short-circuited VN(111)/Al₀.₈₆B₀.₁₄N(0001)/VN(111) capacitor with a wurtzite film and N-terminated electrodes, 8 cation monolayers, zigzag cation ordering, rock-salt VN electrodes strained to the film's in-plane lattice, single-domain, planes counted in the direction of P by r2SCAN+rVV10 (remark: not checked against measurements; an electrode reconstructed; an interface reacted) => mean cation Bader charge q_Bader in cation plane 7 2.37 e, mean cation Bader charge q_Bader in cation plane 8 2.38 e
a shorted capacitor of polar (Pca21) ZrO2 (001) between Co-ended CoSi2(001) electrodes, 8 cation planes thick, fluorite-type CoSi2 strained to fit the film, abrupt single-domain model, polarization counted from cubic fluorite, polarized from bottom to top, with one O moved from the film's outermost layer into the electrode at the bottom interface, one per 53 Å², neutral cell, planes counted from the interface that the polarization points away from by r2SCAN+rVV10 (remark: not checked against measurements) => mean cation Bader charge q_Bader in cation plane 7 2.68 e, mean cation Bader charge q_Bader in cation plane 8 2.40 e
MFM capacitor at V = 0 (film: Pca21 Hf₀.₅Zr₀.₅O₂ (001), both electrodes: TiN (111) with Ti termination), 8 cation planes thick, ordered alloy, rock-salt TiN strained to fit the film, abrupt single-domain model, polarization counted from cubic fluorite, polarized from bottom to top, with one added O atom between cation planes 6 and 7 from the bottom, one per 79 Å², neutral cell, planes counted from the interface that the polarization points away from by r2SCAN+rVV10 (remark: not checked against measurements; the film became distorted at an interface) => mean cation Bader charge q_Bader in cation plane 7 2.64 e, mean cation Bader charge q_Bader in cation plane 8 1.98 e
MFM capacitor at V = 0 (film: Pca21 HfO₂ (001), both electrodes: TiN (111) with Ti termination), 8 cation planes thick, rock-salt TiN strained to fit the film, abrupt single-domain model, polarization counted from cubic fluorite, with 1 O added for each outermost cation at its top interface, polarized away from the top interface, planes counted from the interface that the polarization points away from by r2SCAN+rVV10 (remark: not checked against measurements) => mean cation Bader charge q_Bader in cation plane 7 2.64 e, mean cation Bader charge q_Bader in cation plane 8 1.91 e
T-phase (P4mm) PbZr₀.₅Ti₀.₅O₃ (001) layer between two grounded Cr (001) contacts, 17 cation planes thick, ending in PbO, ordered alloy, bcc Cr strained to fit the film, abrupt single-domain model, planes counted from the interface that the polarization points away from by r2SCAN+rVV10 (remark: not checked against measurements) => mean cation Bader charge q_Bader in cation plane 7 1.40 e, mean cation Bader charge q_Bader in cation plane 8 2.45 e, mean cation Bader charge q_Bader in cation plane 9 1.40 e, mean cation Bader charge q_Bader in cation plane 10 2.45 e, mean cation Bader charge q_Bader in cation plane 11 1.40 e, mean cation Bader charge q_Bader in cation plane 12 2.45 e
a shorted capacitor of wurtzite Al0.86Sc0.14N (0001) between W-ended WN(0001) electrodes, 8 cation planes thick, ordered alloy with zigzag chains of the rarer cation, NiAs-type WN strained to fit the film, abrupt single-domain model, planes counted from the interface that the polarization points away from by r2SCAN+rVV10 (remark: not checked against measurements) => mean cation Bader charge q_Bader in cation plane 7 2.32 e, mean cation Bader charge q_Bader in cation plane 8 2.17 e
CoAl(001)/PbZr₀.₅Ti₀.₅O₃(001)/CoAl(001) capacitor (P4mm film, Co-terminated electrodes) under short-circuit boundary conditions, 16 cation planes thick, ending in (Zr,Ti)O2 below and PbO above, ordered alloy, CsCl-type CoAl strained to fit the film, abrupt single-domain model, polarized away from the top interface, planes counted from the interface that the polarization points away from by r2SCAN+rVV10 (remark: not checked against measurements) => mean cation Bader charge q_Bader in cation plane 7 1.40 e, mean cation Bader charge q_Bader in cation plane 8 2.46 e, mean cation Bader charge q_Bader in cation plane 9 1.40 e, mean cation Bader charge q_Bader in cation plane 10 2.46 e, mean cation Bader charge q_Bader in cation plane 11 1.40 e, mean cation Bader charge q_Bader in cation plane 12 2.46 e
ferroelectric o-phase (Pca21) Hf₀.₅Zr₀.₅O₂ (001) layer between two grounded Mo (110) contacts, 8 cation planes thick, ordered alloy, bcc Mo strained to fit the film, abrupt single-domain model, polarization counted from cubic fluorite, with Mg in place of all the outermost cations and 1 O removed for each outermost cation at its top interface, polarized away from the top interface, planes counted from the interface that the polarization points away from by r2SCAN+rVV10 (remark: not checked against measurements; the film became distorted at an interface) => mean cation Bader charge q_Bader in cation plane 7 2.66 e, mean cation Bader charge q_Bader in cation plane 8 2.30 e
short-circuited W(110)/wurtzite Al₀.₆₇Sc₀.₃₃N(0001)/W(110) capacitor, 8 cation planes thick, ordered alloy with zigzag chains of the rarer cation, bcc W strained to fit the film, abrupt single-domain model, with 1/3 N removed for each outermost cation at its top interface, polarized away from the top interface, planes counted from the interface that the polarization points away from by r2SCAN+rVV10 (remark: not checked against measurements) => mean cation Bader charge q_Bader in cation plane 7 2.22 e, mean cation Bader charge q_Bader in cation plane 8 2.08 e
a shorted capacitor of tetragonal (P4mm) PbZr0.5Ti0.5O3 (001) between Ir-ended IrAl(001) electrodes, 17 cation planes thick, ending in (Zr,Ti)O2, ordered alloy, CsCl-type IrAl strained to fit the film, abrupt single-domain model, planes counted from the interface that the polarization points away from by r2SCAN+rVV10 (remark: not checked against measurements; the electrode is strained by up to 5.7%) => mean cation Bader charge q_Bader in cation plane 7 2.46 e, mean cation Bader charge q_Bader in cation plane 8 1.40 e, mean cation Bader charge q_Bader in cation plane 9 2.46 e, mean cation Bader charge q_Bader in cation plane 10 1.40 e, mean cation Bader charge q_Bader in cation plane 11 2.46 e, mean cation Bader charge q_Bader in cation plane 12 1.40 e
wurtzite-type AlN(0001) layer contacted on both sides by grounded RuAl(110) electrodes, 8 cation planes thick, CsCl-type RuAl strained to fit the film, abrupt single-domain model, polarized from bottom to top, with one N vacancy in the outermost layer at the top interface, one per 83 Å², neutral cell, planes counted from the interface that the polarization points away from by r2SCAN+rVV10 (remark: not checked against measurements; the electrode is strained by up to 6.2%; an electrode reconstructed) => mean cation Bader charge q_Bader in cation plane 7 2.39 e, mean cation Bader charge q_Bader in cation plane 8 2.11 e
wurtzite Al₀.₈₆B₀.₁₄N(0001) capacitor with Ti(0001) electrodes under short-circuit boundary conditions, d = 8 cation planes, chain-ordered alloy, hcp Ti electrode strained to the film, single polar domain, plane numbering starting from the interface P points away from by r2SCAN+rVV10 (remark: not checked against measurements; an electrode reconstructed; an interface reacted) => mean cation Bader charge q_Bader in cation plane 7 2.25 e, mean cation Bader charge q_Bader in cation plane 8 0.91 e
MFM capacitor at V = 0 (film: Pca21 ZrO₂ (001), both electrodes: ZrB₂ (0001) with Zr termination), 8-cation-layer film, ZrB₂ (AlB₂ structure) strained to the film lattice, abrupt monodomain model, polarization referenced to the cubic fluorite phase and pointing from the first layer to the last by r2SCAN+rVV10 (remark: not checked against measurements; the film became distorted at an interface) => mean cation Bader charge q_Bader in cation plane 7 2.46 e, mean cation Bader charge q_Bader in cation plane 8 2.12 e
a shorted capacitor of tetragonal (P4mm) BaTiO3 (001) between Pt(001) electrodes, 17 cation planes thick, ending in BaO, fcc Pt strained to fit the film, abrupt single-domain model, with La in place of all the outermost cations at its top interface, polarized away from the top interface, planes counted from the interface that the polarization points away from by r2SCAN+rVV10 (remark: not checked against measurements) => mean cation Bader charge q_Bader in cation plane 7 1.56 e, mean cation Bader charge q_Bader in cation plane 8 2.28 e, mean cation Bader charge q_Bader in cation plane 9 1.56 e, mean cation Bader charge q_Bader in cation plane 10 2.29 e, mean cation Bader charge q_Bader in cation plane 11 1.56 e, mean cation Bader charge q_Bader in cation plane 12 2.28 e